Simulation summary

[r²SCAN] diamond-cubic Ge, substitutional nitrogen paired with hydrogen at an interstitial site (N_{Ge}–H_{i}), at the measured lattice, charge 0 (remark: such values missed their lab check; one k-point can split like atoms by about 0.3 eV): initial-state Ge 2p binding-energy shift from the perfect crystal (mean over 3 atoms 2.2 Å from the defect's centre) = 0.72 eV, initial-state Ge 2p binding-energy shift from the perfect crystal (one atom 2.6 Å from the defect's centre) = -0.82 eV, initial-state Ge 2p binding-energy shift from the perfect crystal (mean over 2 atoms 3.9 Å from the defect's centre, the lower in value of 2 sorts there) = 0.00 eV, initial-state Ge 2p binding-energy shift from the perfect crystal (mean over 4 atoms 3.9 Å from the defect's centre, the higher in value of 2 sorts there) = 0.16 eV, initial-state Ge 2p binding-energy shift from the perfect crystal (one atom 4.0 Å from the defect's centre) = 0.00 eV, initial-state Ge 2p binding-energy shift from the perfect crystal (mean over 3 atoms 4.1 Å from the defect's centre) = -0.25 eV